Computed values

## monoclinic ordered Ta0.5Nb0.5P in Cm, (010) face, d_slab = 5.0 Å
SevenNet-l3i5 (machine-learned potential) results
surface energy σ: 2.41 J m-2

## monoclinic HfO2, (010) face, d_slab = 10.3 Å
PET-OMat-S (machine-learned potential) results
surface energy σ: 2.45 J m-2

## rhombohedral Ru-Rh compound RuRh in R-3m, (11-20) face, d_slab = 8.1 Å
PW91 results
remark: doubtful: it includes the strain energy of another functional's geometry
surface energy σ: 2.60 J m-2

## orthorhombic Ti2CN in Pmmn, (100) face, d_slab = 9.0 Å
optB88-vdW results
remark: doubtful: it includes the strain energy of another functional's geometry
surface energy σ: 3.53 J m-2

## cubic Pd-Fe compound PdFe3 in Fm-3m, (110) face, d_slab = 6.2 Å
MEAM (force field) results
surface energy σ: 1.78 J m-2

## trigonal AlGaNP in P3m1, (11-20) face, d_slab = 3.5 Å
PET-OMat-S (machine-learned potential) results
surface energy σ: 0.35 J m-2

## monoclinic Al2In2N3P in Cm, (010) face, d_slab = 3.5 Å
DFT (PBEsol) results
surface energy σ: 0.91 J m-2

## In5P3AsSb in R3m, (11-20) surface, 8.7 Å film
DFT (PBEsol) results
remark: doubtful: it includes the strain energy of another functional's geometry
surface energy σ: 0.54 J m-2

## wurtzite GaAs, (10-10) face, d_slab = 13.9 Å
SevenNet-l3i5 (machine-learned potential) results
surface energy σ: 0.47 J m-2
experimental value: GaAs (zinc-blende, F-43m): surface energy 0.86 J/m² ((110) face)

## AlV2C MAX phase in P63/mmc, (10-10) face, d_slab = 5.0 Å
DFT (PBE) results
surface energy σ: 2.80 J m-2

## CdSe in Fm-3m, (110) surface, 12.0 Å film
DFT (PBEsol) results
surface energy σ: 0.55 J m-2

## trigonal Sn3SeTe2 in P-3m1, (11-20) face, d_slab = 4.5 Å
DFT (PBEsol) results
remark: doubtful: it includes the strain energy of another functional's geometry
surface energy σ: 0.32 J m-2